DFT results

formula  symmetry  case  theory  remark  result
Ag2Al7(11-20) surface  P-31m, trigonal  film thickness 5.1 Å  PBEsol  doubtful  density of states within about 0.2 eV of the Fermi energy 0.293 states/eV per atom
Ta4Ir  I4/m, tetragonal  -  HLE17  -  density of states within about 0.2 eV of the Fermi energy 0.650 states/eV per atom
AuInSn  F-43m, cubic  -  PBEsol  -  density of states within about 0.2 eV of the Fermi energy 0.345 states/eV per atom; Fermi-surface average of vF 10.67 10⁵ m/s; GH 16.93 GPa; E_Hill 47.23 GPa; elastic stiffness constant C11 99.58 GPa; elastic stiffness constant C12 62.77 GPa
CaMnFeGe2(100) surface  I-4m2, tetragonal  film thickness 3.9 Å  r2SCAN+SOC  -  density of states within about 0.2 eV of the Fermi energy 0.500 states/eV per atom; maximum atom-resolved spin moment 3.456 Bohr magnetons; maximum absolute site-resolved orbital moment m_orb 0.038 Bohr magnetons
Ni6In2C(111) surface  Fm-3m, cubic  film thickness 17.3 Å  HISS  -  density of states within about 0.2 eV of the Fermi energy 0.391 states/eV per atom
FeCo8(100) surface  I4/mmm, tetragonal  film thickness 11.1 Å  HSE06  doubtful: the run may have ended in a false, metastable or unconverged electronic or spin state  density of states within about 0.2 eV of the Fermi energy 0.261 states/eV per atom; spin polarization near EF -16.76 %; maximum atom-resolved spin moment 3.291 Bohr magnetons
GdOs2Si2  I4/mmm  (100) surface, 6.2 Å film  PBEsol  -  density of states within about 0.2 eV of the Fermi energy 0.866 states/eV per atom; spin polarization near EF 0.33 %; maximum atom-resolved spin moment 6.989 Bohr magnetons
La4Ag3Sn(100) surface  I4/mmm, tetragonal  film thickness 13.5 Å  LDA  -  density of states within about 0.2 eV of the Fermi energy 1.141 states/eV per atom
V2Rh3(110) surface  Immm, orthorhombic  film thickness 4.3 Å  HSE06  -  density of states within about 0.2 eV of the Fermi energy 0.453 states/eV per atom
YHfPt4Ga2  P-6m2, hexagonal  -  r2SCAN  -  density of states within about 0.2 eV of the Fermi energy 0.454 states/eV per atom
RhCo2Ni2Al5  P4/mmm  -  PBEsol  -  density of states within about 0.2 eV of the Fermi energy 0.494 states/eV per atom; spin polarization near EF 4.83 %; maximum atom-resolved spin moment 0.134 Bohr magnetons
AgZnGa  I4mm, tetragonal  -  r2SCAN+rVV10  -  density of states within about 0.2 eV of the Fermi energy 0.204 states/eV per atom; Fermi-surface average of vF 13.48 10⁵ m/s